{"compound": "NiAgAl2", "space_group": "R-3m, No. 166", "system": "(11-20) face, 8.4 Å film", "method": "PBEsol", "density of states within about 0.2 eV of the Fermi energy [states/eV per atom]": 0.522}
{"compound": "InSn", "space_group": "Cmme, No. 67", "system": "(010) face, 9.3 Å film", "method": "PBE", "density of states within about 0.2 eV of the Fermi energy [states/eV per atom]": 0.504}